At the DFT-LDA level, SnGe₄C [#8] shows a theoretical bandgap of 0.00 eV.
At the r²SCAN level, ZrNbSi₂Bi₂ [#99] (+2.4% strain along the [001] axis, no transverse cell relaxation) shows a theoretical bandgap of 0.00 eV.